Simulation summary

We ran PBE on the (100) surface of SrLaGaO4 (I4mm) (9.6 Å film) and found that its calculated energy band gap is 2.7 eV.
When HfSnO4 (Cmmm) is calculated with HSE06@PBE, the calculated energy band gap is 3.9 eV.
When rhombohedral GaF3 is calculated with GW (G0W0 from PBE), the calculated energy band gap is 8.5 eV. Measurements on GaF3 (R-3c) find a band gap of 9.8 eV.
When HfTi2SnO8 (Imm2) is calculated with GW (G0W0 from PBE), the calculated energy band gap is 3.3 eV.